LaMg<sub>2</sub>NbN<sub>4</sub> (space group Pmn2<sub>1</sub>, #31), V<sub>N</sub> defect, 4b (0.22 0.66 0.61), allowed μ<sub>i</sub> giving the lowest defect E<sub>form</sub>
functional: r²SCAN with HSE06 band edges
remark: further charges may be stable
defect formation energy of the +3 charge state for E<sub>F</sub> at the valence band edge: -2.00 eV
defect formation energy of the +2 charge state for E<sub>F</sub> at the valence band edge: -1.88 eV
defect formation energy of the +1 charge state for E<sub>F</sub> at the valence band edge: -0.84 eV
defect formation energy of the 0 charge state for E<sub>F</sub> at the valence band edge: 1.95 eV
defect formation energy of the -1 charge state for E<sub>F</sub> at the valence band edge: 5.20 eV
defect formation energy of the -2 charge state for E<sub>F</sub> at the valence band edge: 8.79 eV

PtP<sub>2</sub>O<sub>6</sub> (space group Pmna, #53), O<sub>i</sub> defect, defect formation energy minimized over growth conditions
functional: r²SCAN with HSE06 band edges
remark: further charges may be stable
defect formation energy of the 0 charge state for E<sub>F</sub> at the valence band edge: 2.54 eV
defect formation energy of the -1 charge state for E<sub>F</sub> at the valence band edge: 3.94 eV
defect formation energy of the -2 charge state for E<sub>F</sub> at the valence band edge: 6.65 eV